Calculated properties

Pd2Ta5 (space group I4/mmm, No. 139); r2SCAN; formation energy -0.23 eV per atom
RuCoCe2Si2 (space group P-4m2, No. 115); PBEsol; formation energy -0.69 eV per atom
ZrTiCN (space group R3m, No. 160); HSE06 (remark: doubtful: it includes the strain energy of another functional's geometry); formation energy -1.44 eV per atom
Rh6Ru2Cr (space group C2/m, No. 12); PBEsol; formation energy -0.02 eV per atom